DFT results

gaseous Rh(allyl), name: (allyl)rhodium; ωB97M-V without VV10//ωB97X-D3(BJ) (remark: not checked against measurements); mean electronic polarisability at zero frequency: 10.1 Å3